Simulation summary

compound, symmetry, functional, D(E) averaged from about 0.2 eV below to about 0.2 eV above EF [states/eV per atom], spin polarization ratio near the Fermi energy [%], max. atomic spin moment ms [μ_B]
Ti₂Mn₂Pt₂AlGe, No. 115, DFT (PBEsol), 0.423, 10.27, 0.412